Simulation summary

compound  case  method  remark  result
a free-standing (001) film of 6 cation layers cut from polar orthorhombic (Pca21) Hf0.5Zr0.5O2  polar axis c, Hf and Zr in alternate planes, 1×2 cell, with 3 × (OH⁻ added on the positive face and H⁺ added on the negative face) per 53 Å² cell  HSE06 on r²SCAN+rVV10 geometries  not checked against measurements; sensitive to the arrangement of H; the k-mesh can miss a band edge  ionization energy I at the face with positive polarization charge 7.92 eV; ionization energy of the negative polar surface 7.20 eV; electron affinity of the positive polar surface 2.46 eV; electron affinity of the negative polar surface 1.74 eV; theoretical bandgap energy (counting any surface states) 5.45 eV
t-HfO<sub>2</sub> (110) slab in vacuum (P42/nmc, 6 cation layers)  3.6 × 3.6 × 5.2 Å cell setting, each surface with 1 × (2 N in place of 3 O) per 26 Å² cell  HSE06 on r²SCAN+rVV10 geometries  not checked against measurements; it may have no barrier to the lower form; only metastable; the k-mesh can miss a band edge  ionization energy averaged over both surfaces 7.56 eV; E<sub>ea</sub> averaged over the two sides 3.34 eV; theoretical bandgap energy (counting any surface states) 4.22 eV
Pca2_1 ZrO<sub>2</sub> (111) slab in vacuum (5 cation layers)  polarization along c, per 46 Å² cell: 3 H<sub>2</sub>O on each side, 1 H⁺ removed from the positive side and added to the negative side  r²SCAN+rVV10  not checked against measurements; sensitive to the arrangement of H; the k-mesh can miss a band edge  ionization energy I at the face with positive polarization charge 5.90 eV; ionization energy of the negative polar surface 6.33 eV; electron affinity of the positive polar surface 1.47 eV; electron affinity of the negative polar surface 1.90 eV; theoretical bandgap energy (counting any surface states) 4.43 eV